Calculated properties

| compound | space group | system | theory | result |
|---|---|---|---|---|
| CoSi2 | Fm-3m | interstitial Be | r²SCAN | Bader charge on Be 1.66 e; μ(Be) 0 Bohr magnetons; relaxation volume 2.7 Å3; shortest Be-Si interatomic distance 2.40 Å; shortest Be-Co interatomic distance 2.59 Å |
| Al1 N1 Ti2 | P63/mmc | Be substitutional on N (Be_N) | r²SCAN | Bader charge on Be -0.78 e; μ(Be) 0 Bohr magnetons; relaxation volume 10.3 Å3; shortest Be-Ti interatomic distance 2.19 Å |
| Nb | Im-3m | interstitial Be diffusion | r²SCAN | Bader charge on Be at the saddle point 0.07 e; μ(Be) at the transition state 0 Bohr magnetons; saddle-point relaxation volume 13.7 Å3; shortest Be–Nb separation in the transition-state geometry 2.18 Å |
| Ti3SiC2 | P63/mmc | interstitial Be | r²SCAN | Bader charge on Be 1.10 e; μ(Be) 0 Bohr magnetons; relaxation volume 4.1 Å3; shortest Be-Si interatomic distance 2.12 Å; shortest Be-Ti interatomic distance 2.64 Å |
| bromellite (BeO) | - | Li substitutional on Be paired with a F substitutional on O (Li_Be–F_O), defect charge of 0 | r²SCAN | 2-atom average of the Be net atomic charge (Bader) at 3.4 Å from the defect center 1.72 e |
| Rh1 Si1 | Pnma | interstitial Be diffusion, c > a > b | r²SCAN | Bader charge on Be at the saddle point 1.57 e; μ(Be) at the transition state 0 Bohr magnetons; saddle-point relaxation volume 10.5 Å3; shortest Be–Rh separation in the transition-state geometry 2.17 Å; shortest Be–Si separation in the transition-state geometry 2.17 Å |